Simulation summary

HfNbO4 in Pc was studied in MS2 (remark: doubtful: it includes the strain energy of another functional's geometry), where its formation energy equals -3.07 eV per atom.
Within PET-MAD-S 1.6+D3(BJ) (machine-learned potential), a sheet of W2MoS4Se2 in Cm (1 layer) is found to have a formation energy of -0.82 eV per atom.
Within PET-OMat-S (machine-learned potential), Ni6Cd2HgPb3 in P-6m2 is found to have a formation energy of 0.06 eV per atom.
ordered Sn0.5Si0.125Ge0.375O2 in Pmm2 was studied in LDA (remark: doubtful: it includes the strain energy of another functional's geometry), where its formation energy equals -2.00 eV per atom.
Si3C in R3m was studied in PBEsol, where its formation energy equals 0.26 eV per atom.
Within r²SCAN+D3(BJ), Ga2TeSe in P-6m2 is found to have a formation energy of -0.52 eV per atom.
ordered HgS0.5Se0.5 in P3m1 was studied in PET-OMAD-S (machine-learned potential), where its formation energy equals -0.19 eV per atom.
Within WC, Zr2SnGeO8 in P2/m (remark: doubtful: it includes the strain energy of another functional's geometry) is found to have a formation energy of -2.56 eV per atom.
Within MACE-MPA-0 (machine-learned potential), Ti2CoCuSb2 in R3m is found to have a formation energy of -0.41 eV per atom.
Within PBE, CuZnS2 in P-4m2 is found to have a formation energy of -0.46 eV per atom.
Within PBEsol, C54 titanium digermanide in Fddd is found to have a formation energy of -0.52 eV per atom.
lanthanum hafnate pyrochlore was studied in PW91, where its formation energy equals -3.66 eV per atom.
Within PBEsol, CdZnSnO4 in Imma is found to have a formation energy of -1.45 eV per atom.
NbSiC2 in R3m was studied in PET-MAD-S 1.6 (machine-learned potential), where its formation energy equals -0.02 eV per atom.
NbMo2 in P-3m1 was studied in PET-OMAD-S (machine-learned potential), where its formation energy equals -0.07 eV per atom.
Hf4S7O in P1 was studied in PBE (remark: doubtful: it includes the strain energy of another functional's geometry), where its formation energy equals -1.64 eV per atom.
ordered HfGe0.5Si0.5O4 in Imm2 was studied in MACE-MPA-0 (machine-learned potential), where its formation energy equals -2.88 eV per atom.
Within optB88-vdW, PbSnSSe in R3m (remark: doubtful: it includes the strain energy of another functional's geometry) is found to have a formation energy of -0.61 eV per atom.
HfTiN2BrCl in Pm was studied in PBE+D3(BJ), where its formation energy equals -1.68 eV per atom.
AlBN2 in Cm was studied in LDA (remark: doubtful: it includes the strain energy of another functional's geometry), where its formation energy equals -1.53 eV per atom.
Within r²SCAN+rVV10, BiSbSeTe2 in C2/m (remark: doubtful: it includes the strain energy of another functional's geometry) is found to have a formation energy of -0.26 eV per atom.
Within PBE, antiferrodistortive strontium titanate is found to have a formation energy of -3.16 eV per atom. Experiment gives SrTiO3 (Pm-3m) a formation enthalpy of -398.9 kcal/mol.
Cd2ZnS2Se in Imm2 was studied in PBEsol, where its formation energy equals -0.65 eV per atom.
Within RPBE, MnCoGe2 in P6/mmm (remark: doubtful: it includes the strain energy of another functional's geometry) is found to have a formation energy of -0.11 eV per atom.
Ge5Si7 in Cm was studied in r2SCAN, where its formation energy equals 0.02 eV per atom.
Ge3BrI5 in P3m1 was studied in LDA (remark: doubtful: it includes the strain energy of another functional's geometry), where its formation energy equals -0.72 eV per atom.
Within PBE+rVV10L, Al2InGaP3As in Cm (remark: doubtful: it includes the strain energy of another functional's geometry) is found to have a formation energy of -0.40 eV per atom.
Within LDA, an ultrathin sheet of ordered SnPtS3.5Se0.5 in Cm (1 ML) (remark: doubtful: it includes the strain energy of another functional's geometry) is found to have a formation energy of -0.48 eV per atom.
gallium phosphide (GaP) was studied in r2SCAN (remark: doubtful: it includes the strain energy of another functional's geometry), where its formation energy equals -0.51 eV per atom. Experiment gives it a formation enthalpy of -103.8 kJ/mol (from red phosphorus).
MgCu2TiO4 in C2/m was studied in PBE, where its formation energy equals -1.98 eV per atom.
Sc3In2N5 in C2/m was studied in LDA (remark: doubtful: it includes the strain energy of another functional's geometry), where its formation energy equals -1.34 eV per atom.
Within PW91, In2Ga4P5As in Pm (remark: doubtful: it includes the strain energy of another functional's geometry) is found to have a formation energy of -0.32 eV per atom.